First-principles data

a free-standing (100) film of 7 cation layers cut from tetragonal (P42/nmc) ZrO2, indexed on a 3.6 × 3.6 × 5.2 Å cell, bare by r2SCAN+rVV10 (remark: not checked against measurements) → magnitude of the lateral cation–anion polar displacement at the film's mid-thickness 0.112 Å, magnitude of the out-of-plane cation off-centering relative to the anions at the slab center 0.000 Å